First-principles data

Formula, Symmetry, Functional, Enthalpy of formation [eV/atom]
cubic Zn6RhNiSr2, No. 225, DFT-r2SCAN, -0.28
CdNi4O8, R-3m, r2SCAN+U, -0.92